DFT results

| Formula | Space group | System | Method | Remark | Result |
|---|---|---|---|---|---|
| amorphous InGaZnO_x (In/Ga/Zn molar ratio 3/1/1) | - | Ga atom (with a share of the trapped electrons; neighbours O at 1.87, 1.94 and 2.11 Å; nearest metal Zn at 2.33 Å; 1.09 Å from the defect) at an O vacancy with one H 3.9 Å away (charge -1; as H on metal; the missing O was bonded to 2 In and 1 Zn; the metals nearest to the vacant site are Ga at 1.1 Å, Zn at 1.8 Å, Zn at 2.0 Å, In at 3.3 Å and Zn at 3.4 Å) | r2SCAN | not checked against measurements; a learned potential made the glass; it may ionize in a larger cell; metals trap two of the electrons, and in HSE06 such forms are almost never as stable as charge +1; without the cell's charged background, about 0.2 eV higher per unit of positive charge; with the core hole its sign may differ | initial-state Ga 1s core-level binding energy shift relative to the Ga average in the defect-free film 0.19 eV; initial-state Ga 1s core-level binding energy shift relative to the same atom in the defect-free structure 0.23 eV |
| tetragonal Al3Zr | I4/mmm | substrate-free layer, 0.42 nm thick, parallel to the (110) plane, D0₂₃, 3 layers, double-sided Al termination, 300 K, conduction along [1-10] | PBEsol on rescaled r2SCAN geometries | not checked against measurements; partly reconstructed from the ideal cut; very sensitive to the Fermi level | ballistic electrical conductance per unit transverse length 2.57 G₀/nm; ballistic conductance per unit cross-sectional area 0.471 ×10¹⁵ S/m²; ratio of ballistic conductance per cross-sectional area to that of the bulk 1.08; conductivity relative to bulk at the same constant relaxation time 0.837 |
| rutile GeO2 | P42/mnm | (As_Ge–V_O) defect complex, charge 0, spin 1/2, about Cs symmetry, nucleus: O with 3 Ge at 1.85 to 1.94 Å, 1.94 Å from the atom with the most spin | HSE06 | this charge is never the stable one | smallest-magnitude principal value of the ¹⁷O hyperfine tensor -64.9 MHz; ¹⁷O HFC principal value Aii (second largest in magnitude) -65.0 MHz; ¹⁷O principal hyperfine coupling constant (largest in magnitude) -96.5 MHz; core correction A1c to the ¹⁷O Fermi-contact hyperfine coupling 7.41 MHz |
| HfZrO4 | Pc | W on Hf's site next to a vacancy of O, polar orthorhombic phase, Hf and Zr in alternate (001) planes, charge 0, spin 1, on the O site with 2 Hf and 2 Zr at a mean 2.19 Å, about C1 symmetry, nucleus: Zr with 6 O at 2.04 to 2.36 Å, 3.3 Å from the atom with the most spin | HSE06 | - | N↑ − N↓ in the atom's Voronoi cell -0.011 electrons; site-projected net spin of s character (PAW sphere) -0.002 electrons; net p-electron spin within the atom's projector augmented-wave sphere -0.001 electrons; d-orbital spin population in the atom's PAW sphere -0.001 electrons |
| amorphous InGaZnO_x (In/Ga/Zn molar ratio 3/1/2) | - | In atom (bonded to 6 O; 3.85 Å from the defect) at an O vacancy holding one H (charge -1; as H on metal; the missing O was bonded to 1 In and 3 Zn; nearest metals Zn at 1.7 Å, Zn at 1.9 Å, In at 2.0 Å, Zn at 2.1 Å and Zn at 3.3 Å) | r2SCAN | not checked against measurements; a learned potential made the glass; it may ionize in a larger cell; metals trap two of the electrons, and in HSE06 such forms are almost never as stable as charge +1; without the cell's charged background, about 0.2 eV higher per unit of positive charge; with the core hole its sign may differ | initial-state In 1s core-level binding energy shift relative to the In average in the defect-free film 0.37 eV; initial-state In 1s core-level binding energy shift relative to the same atom in the defect-free structure 0.04 eV |
| dissociation of SiH2I2* into SiH2I* and I* on the Si-terminated TaSi2(10-12) surface precovered with 11.8 Si atoms/nm² | - | 1.53 nm² of surface per periodic cell | harmonic transition-state theory on rev-vdW-DF2 | this method missed its lab check on clean surfaces' barriers | 200 °C forward rate constant, log10(k/s⁻¹) 9.1; 300 °C forward rate constant, log10(k/s⁻¹) 9.6; 400 °C forward rate constant, log10(k/s⁻¹) 10.0; log10 of the site-normalized backward rate constant in s⁻¹ at unit coverages, 300 °C -0.8; common logarithm of the reaction probability per molecule striking the surface from the gas at 300 °C -1.4 |
| amorphous InGaZnO_x (In/Ga/Zn molar ratio 3/2/1) | - | O atom (bonded to 3 In and 1 Ga; 3.84 Å from the defect) at an O vacancy holding one H (charge -1; as H on metal; the missing O was bonded to 1 In, 1 Ga and 1 Zn; nearest metals In at 1.7 Å, Ga at 1.8 Å, Ga at 2.7 Å, Ga at 3.1 Å and In at 3.7 Å) | r2SCAN | not checked against measurements; a learned potential made the glass; metals trap two of the electrons, and in HSE06 such forms are almost never as stable as charge +1; includes a lasting rearrangement of the glass; without the cell's charged background, about 0.2 eV higher per unit of positive charge; with the core hole its sign may differ | initial-state O 1s core-level binding energy shift relative to the O average in the defect-free film 0.00 eV; initial-state O 1s core-level binding energy shift relative to the same atom in the defect-free structure -0.24 eV |
| Ti2AlN | P63/mmc | F trapped at a vacancy of Al, F next to 3 Ti | r2SCAN | rough, from a coarse k-mesh | relaxation volume ΔV_rel 2.2 Å³ |
| a-In-Zn-O (cation ratio In:Zn = 1:2) | - | Zn atom (neighbours O at 1.95, 1.97, 2.01 and 2.03 Å; nearest metal Zn at 3.06 Å), pristine structure from quench run 6 | r2SCAN | not checked against measurements; a learned potential made the glass | initial-state Zn 1s core-level binding energy shift relative to the Zn average in the defect-free film 0.03 eV |
| amorphous In-Ga oxide (In:Ga = 1:5) | - | O atom (bonded to 2 In and 1 Ga; 3.51 Å from the defect) at interstitial H (charge -1; as a hydroxyl; nearest metals Ga at 2.3 Å, Ga at 2.8 Å, Ga at 2.8 Å, Ga at 2.8 Å and Ga at 3.2 Å) | r2SCAN | not checked against measurements; a learned potential made the glass; the structure isn't a minimum in HSE06; metals trap two of the electrons, and in HSE06 such forms are almost never as stable as charge +1; without the cell's charged background, about 0.2 eV higher per unit of positive charge; with the core hole its sign may differ | initial-state O 1s core-level binding energy shift relative to the O average in the defect-free film -0.42 eV; initial-state O 1s core-level binding energy shift relative to the same atom in the defect-free structure -0.01 eV |
| C on Si's site with added F near the interface of nitrided SiO2 on the polar faces of 4H-SiC | - | 3.2 Å into the 4H-SiC from interface 1, the Si face, (0001), of 4H-SiC against nitrided SiO2 | r2SCAN | one site in one model; the passivant doesn't stay bonded at the defect; the same calculation in HSE06 missed its lab check | position of the +1/0 charge transition level relative to the valence-band maximum of 4H-SiC 0.49 eV |
| a-Ga-Zn-O (cation ratio Ga:Zn = 1:5) | - | O atom (neighbours Zn at 1.92 Å (which has 3 O), Zn at 1.92 Å (5 O), Zn at 1.95 Å (4 O), Zn at 1.96 Å (3 O); 2.53 Å from the defect) at an O vacancy holding one H (charge -1; as H on metal; the missing O was bonded to 4 Zn; nearest metals Zn at 1.6 Å, Zn at 1.7 Å, Zn at 1.7 Å, Zn at 2.2 Å and Zn at 3.5 Å) | r2SCAN | not checked against measurements; a learned potential made the glass; metals trap two of the electrons, and in HSE06 such forms are almost never as stable as charge +1; without the cell's charged background, about 0.2 eV higher per unit of positive charge; with the core hole its sign may differ | initial-state O 1s core-level binding energy shift relative to the O average in the defect-free film -0.44 eV; initial-state O 1s core-level binding energy shift relative to the same atom in the defect-free structure -0.84 eV |